Calculated properties

## 3-hexyne adsorbed on amorphous SiO2 with 4.1 Si-CH3 per nm², molecular adsorbate, areal density 0.69 nm⁻²
r2SCAN+rVV10 results
remark: not checked against measurements; one small patch, and a learned potential made the glass; at best metastable, as a reacted form is lower in r2SCAN+rVV10
ΔE_ads (negative means binding): -0.66 eV